According to HSEsol, trigonal ordered Ga0.5Al0.5As [P3m1] has a computed band gap of 1.73 eV.
According to LAK, neutral interstitial S (S_i) in trigonal Mg2SrCS [P3m1] (30-atom supercell, referenced to the pure elements) (remark: doubtful: it includes the strain energy of another functional's geometry) has a ΔE_f of -0.16 eV.
At the LDA level, rhombohedral NaSbTe2 (11-20) [R-3m] (t_film = 6.5 Å) shows an ionization potential of 4.60 eV.
According to PBEsol, cubic Ge3N4 [I-43d] has a volume of 11.3 Å^3/atom.
At the PBE level, antifluorite Ir2P shows a computed band gap of 0.00 eV.
At the PBE0@PBE level, the (110) surface of thortveitite-type Cd2As2O7 [C2/m] (5.6 Å film) shows a computed direct band gap of 4.596 eV.
At the MACE-MPA-0 (machine-learned potential) level, tetragonal ReCoSr2O6 (100) [I4/m] (t_film = 11.2 Å) (remark: not the ground state) shows a γ_surf of 0.89 J/m2.
According to AM05, trigonal ordered Mg0.5Cd0.5Se (11-20) [P3m1] (t_film = 8.6 Å) has an EA of 3.88 eV.
According to r²SCAN+D4, a neutral Te vacancy (site 3 of 3) in In4Te5S [Cm] (30-atom cell, from the pure elements) (remark: doubtful: it includes the strain energy of another functional's geometry) has a ΔE_f of 1.15 eV.
According to PBE+D3(BJ), a free-standing 2D crystal of orthorhombic BiSbS2I2 [Pmc21] (1-layer slab) has an EA of 4.43 eV.
According to PBE, trigonal W8Ti2ZrHf [P3m1] has a bulk modulus K of 215 GPa.
According to MACE-MPA-0 (machine-learned potential), C incorporated on the N sublattice (C_N) (next to 3 Sc and 3 Y) in trigonal Sc2YN3 [P-3m1] (site fraction 1/12) has a ΔE_sub of 3.60 eV.
According to PBEsol, N substituting for O in MgMn2O4 [I41/a] (6.25% N) (remark: not the ground state; doubtful: the moment doesn't fit the electron count, so bands are partly filled on this k-mesh) has a computed widest DOS gap near the Fermi level E_F of 0.290 eV and a computed energy gap between occupied and unoccupied states of 0.000 eV.
At the PBEsol level, In4GaAlAsP5 [Cm] (remark: doubtful: it includes the strain energy of another functional's geometry) shows a heat of formation of -0.27 eV/atom.
According to LDA, the (001) facet of karrooite (Ti2MgO5) (t_film = 9.9 Å) has a mean nearest-neighbour distance of 1.830 Å, a distance between the top and bottom atomic planes of the slab of 8.842 Å and a closest atom–atom distance of 1.674 Å.
At the PBEsol+U level, trigonal AlInCu2O4 (11-20) [P-3m1] (t_film = 6.1 Å) shows an ionization potential of 5.10 eV.